Calculated properties

r2SCAN+SOC gives a (11-20)-oriented rhombohedral Pd1 Pt2 Sb2 surface in R-3m (thickness t = 8.0 Å) a mean density of states in a window of roughly ±0.2 eV centred on E_F of 0.504 states/eV per atom.

v2-sregTM gives monoclinic Al1 Co3 Cu3 in Cm a magnetization M of 0.72 Bohr magnetons per atom.

hybrid DFT (HSE06) predicts that a neutral Sn-on-Ge antisite in a sheet of Ge2SnF8 (33-atom cell) has a vertical distance between the top and bottom atoms of 2.936 Å, a mean radial displacement of the defect's first coordination shell (positive outward) of 0.021 Å and a maximum change in position of a host atom of 0.161 Å.

DFT-PBEsol predicts that trigonal Ga1 Ge1 In1 Te3 in P3m1 has a mean density of states in a window of roughly ±0.4 eV centred on E_F of 0.385 states/eV per atom.